[scalar-relativistic r2SCAN] two-atom system of uncharged Ar and Y in free space, lowest potential curve found, separated-atom asymptote set to zero (remark: not checked against measurements): potential energy of interaction with the atoms 2 Å apart = 3.751 eV, potential energy of interaction with the atoms 2.2 Å apart = 1.853 eV, potential energy of interaction with the atoms 2.4 Å apart = 0.912 eV, potential energy of interaction with the atoms 2.6 Å apart = 0.473 eV, potential energy of interaction with the atoms 2.8 Å apart = 0.265 eV, potential energy of interaction with the atoms 3 Å apart = 0.158 eV
[scalar-relativistic CCSD(T)] two-atom system of uncharged S and Ir in free space, lowest potential curve found, separated-atom asymptote set to zero (remark: not checked against measurements): potential energy of interaction with the atoms 0.45 Å apart = 2373.5 eV, potential energy of interaction with the atoms 0.5 Å apart = 1709.1 eV, potential energy of interaction with the atoms 0.6 Å apart = 945.0 eV, potential energy of interaction with the atoms 0.7 Å apart = 558.5 eV, potential energy of interaction with the atoms 0.8 Å apart = 339.3 eV, potential energy of interaction with the atoms 0.9 Å apart = 206.6 eV
[scalar-relativistic ωB97M-V] an isolated pair of neutral Zr and In atoms, lowest electronic state found, relative to the separate atoms (remark: not checked against measurements): potential energy of interaction with the atoms 2.2 Å apart = 1.299 eV, potential energy of interaction with the atoms 2.4 Å apart = -0.210 eV, potential energy of interaction with the atoms 2.6 Å apart = -0.890 eV
[scalar-relativistic PBE0] two-atom system of uncharged Ne and K in free space, lowest potential curve found, separated-atom asymptote set to zero (remark: not checked against measurements): potential energy of interaction with the atoms 0.9 Å apart = 69.62 eV, potential energy of interaction with the atoms 1 Å apart = 48.69 eV, potential energy of interaction with the atoms 1.1 Å apart = 35.01 eV, potential energy of interaction with the atoms 1.2 Å apart = 25.08 eV, potential energy of interaction with the atoms 1.3 Å apart = 17.62 eV, potential energy of interaction with the atoms 1.4 Å apart = 12.13 eV
[scalar-relativistic Hartree-Fock] two-atom system of uncharged Ni and Hg in free space, lowest potential curve found, separated-atom asymptote set to zero (remark: not checked against measurements): potential energy of interaction with the atoms 1.4 Å apart = 35.78 eV, potential energy of interaction with the atoms 1.5 Å apart = 24.21 eV, potential energy of interaction with the atoms 1.6 Å apart = 16.62 eV, potential energy of interaction with the atoms 1.8 Å apart = 8.177 eV, potential energy of interaction with the atoms 2 Å apart = 4.105 eV, potential energy of interaction with the atoms 2.2 Å apart = 2.156 eV
[scalar-relativistic ωB97M-V] two-atom system of uncharged Ag and Lu in free space, lowest potential curve found, separated-atom asymptote set to zero (remark: not checked against measurements): potential energy of interaction with the atoms 0.4 Å apart = 7525.4 eV, potential energy of interaction with the atoms 0.45 Å apart = 5215.6 eV, potential energy of interaction with the atoms 0.5 Å apart = 3660.5 eV, potential energy of interaction with the atoms 0.6 Å apart = 1948.9 eV, potential energy of interaction with the atoms 0.7 Å apart = 1107.7 eV, potential energy of interaction with the atoms 0.8 Å apart = 644.2 eV
[scalar-relativistic MP2] two-atom system of uncharged Sc and Cs in free space, lowest potential curve found, separated-atom asymptote set to zero (remark: not checked against measurements): potential energy of interaction with the atoms 0.4 Å apart = 3561.8 eV, potential energy of interaction with the atoms 0.45 Å apart = 2602.1 eV, potential energy of interaction with the atoms 0.5 Å apart = 1931.2 eV, potential energy of interaction with the atoms 0.6 Å apart = 1079.8 eV, potential energy of interaction with the atoms 0.7 Å apart = 646.1 eV, potential energy of interaction with the atoms 0.8 Å apart = 415.5 eV
[scalar-relativistic ωB97M-V] two-atom system of uncharged Rh and La in free space, lowest potential curve found, separated-atom asymptote set to zero (remark: not checked against measurements): potential energy of interaction with the atoms 0.8 Å apart = 671.5 eV, potential energy of interaction with the atoms 0.9 Å apart = 417.4 eV, potential energy of interaction with the atoms 1 Å apart = 254.6 eV, potential energy of interaction with the atoms 1.1 Å apart = 153.5 eV, potential energy of interaction with the atoms 1.2 Å apart = 91.65 eV, potential energy of interaction with the atoms 1.3 Å apart = 53.74 eV
[scalar-relativistic MP2] an isolated pair of neutral Se and Lu atoms, lowest electronic state found, relative to the separate atoms (remark: not checked against measurements): potential energy of interaction with the atoms 0.35 Å apart = 8350.6 eV, potential energy of interaction with the atoms 0.6 Å apart = 1522.1 eV, potential energy of interaction with the atoms 0.7 Å apart = 836.8 eV, potential energy of interaction with the atoms 0.8 Å apart = 490.9 eV, potential energy of interaction with the atoms 0.9 Å apart = 302.5 eV, potential energy of interaction with the atoms 1 Å apart = 190.3 eV
[scalar-relativistic LDA] two-atom system of uncharged In and Pb in free space, lowest potential curve found, separated-atom asymptote set to zero (remark: not checked against measurements): potential energy of interaction with the atoms 0.9 Å apart = 538.0 eV, potential energy of interaction with the atoms 1 Å apart = 342.6 eV, potential energy of interaction with the atoms 1.1 Å apart = 220.3 eV
[scalar-relativistic Hartree-Fock] an isolated pair of neutral C and P atoms, lowest electronic state found, relative to the separate atoms (remark: not checked against measurements): potential energy of interaction with the atoms 0.07 Å apart = 11630.2 eV, potential energy of interaction with the atoms 0.1 Å apart = 6900.3 eV, potential energy of interaction with the atoms 0.125 Å apart = 4852.9 eV, potential energy of interaction with the atoms 0.15 Å apart = 3593.9 eV, potential energy of interaction with the atoms 0.2 Å apart = 2189.4 eV, potential energy of interaction with the atoms 0.25 Å apart = 1438.7 eV
[scalar-relativistic ωB97M-V] two-atom system of uncharged He and Ru in free space, lowest potential curve found, separated-atom asymptote set to zero (remark: not checked against measurements): potential energy of interaction with the atoms 2.2 Å apart = 0.262 eV, potential energy of interaction with the atoms 2.4 Å apart = 0.168 eV, potential energy of interaction with the atoms 2.6 Å apart = 0.109 eV, potential energy of interaction with the atoms 2.8 Å apart = 0.070 eV, potential energy of interaction with the atoms 3 Å apart = 0.043 eV
[scalar-relativistic LDA] two-atom system of uncharged Si and Mo in free space, lowest potential curve found, separated-atom asymptote set to zero (remark: not checked against measurements): potential energy of interaction with the atoms 0.2 Å apart = 10725.8 eV, potential energy of interaction with the atoms 0.25 Å apart = 6568.5 eV, potential energy of interaction with the atoms 0.3 Å apart = 4287.0 eV, potential energy of interaction with the atoms 0.35 Å apart = 2962.2 eV, potential energy of interaction with the atoms 0.4 Å apart = 2133.1 eV, potential energy of interaction with the atoms 0.45 Å apart = 1543.4 eV
[scalar-relativistic ωB97M-V] two-atom system of uncharged O and Se in free space, lowest potential curve found, separated-atom asymptote set to zero (remark: not checked against measurements): potential energy of interaction with the atoms 0.45 Å apart = 764.2 eV, potential energy of interaction with the atoms 0.5 Å apart = 561.0 eV, potential energy of interaction with the atoms 0.6 Å apart = 321.8 eV, potential energy of interaction with the atoms 0.7 Å apart = 194.3 eV, potential energy of interaction with the atoms 0.8 Å apart = 114.8 eV, potential energy of interaction with the atoms 0.9 Å apart = 64.81 eV
[scalar-relativistic CCSD(T)] an isolated pair of neutral Sn atoms, lowest electronic state found, relative to the separate atoms (remark: not checked against measurements): potential energy of interaction with the atoms 0.9 Å apart = 457.0 eV, potential energy of interaction with the atoms 1 Å apart = 290.2 eV, potential energy of interaction with the atoms 1.1 Å apart = 183.5 eV, potential energy of interaction with the atoms 1.2 Å apart = 116.5 eV, potential energy of interaction with the atoms 1.3 Å apart = 74.56 eV, potential energy of interaction with the atoms 1.4 Å apart = 48.06 eV
[scalar-relativistic MP2] two-atom system of uncharged Xe and Pb in free space, lowest potential curve found, separated-atom asymptote set to zero (remark: not checked against measurements): potential energy of interaction with the atoms 1 Å apart = 396.8 eV, potential energy of interaction with the atoms 1.1 Å apart = 258.4 eV